First-principles data

A surface Cu atom (bonded to 9 Cu, and to O of the adsorbate; 0.1 Å above the adsorbate-free surface's top heavy atom; one of 2 alike) beside intact adsorbed SiMe(OMe)3 on clean Cu(111) surface (surface coverage 1.14 nm⁻²) was studied in r2SCAN ΔSCF on r2SCAN+rVV10 geometries (remark: its lab check passed, but had no case like this), where its Cu 2p3/2 binding energy (referenced to the Fermi level, calibrated to one measured line) equals 932.46 eV, its ΔE_B(Cu 2p3/2) relative to the substrate line equals -0.34 eV, its initial-state contribution to the Cu 2p3/2 core-level shift relative to the substrate peak equals -0.41 eV and its final-state contribution to the Cu 2p3/2 core-level shift relative to the substrate peak equals 0.07 eV.